1. CsCl-type RbBr (space group Pm-3m), (110) surface, 17.3 Å film: DFT-LDA surface energy σ 0.24 J m-2
2. orthorhombic ordered In0.25Al0.625Ga0.125 (space group Fmmm): PET-OMat-S (machine-learned potential) shear modulus (VRH average) 9.66 GPa, VRH-averaged elastic modulus E 27.18 GPa, frequency of the highest optical mode at Γ in the computed cell 267.6 cm-1